KBaPtF7 in #1 was studied in DFT (r2SCAN), where its magnetic moment per atom equals 0.00 Bohr magnetons per atom.